| Crystal | System | Theory | Remark | E_def(surface) [eV] | Deformation energy of the adsorbate [eV] | ΔE_int of the deformed adsorbate and slab [eV] | ΔEc,nl on adsorption (nonlocal dispersion term) [eV] |
|---|---|---|---|---|---|---|---|
| SiMe3(NHSiMe3) adsorbed on amorphous SiO2 with 4.1 F per nm² | molecularly adsorbed at 0.69 per nm² | r2SCAN+rVV10 | one small patch, and a learned potential made the glass; the surface is metastable, as it has a lower form | 0.03 | 0.04 | -0.79 | -0.64 |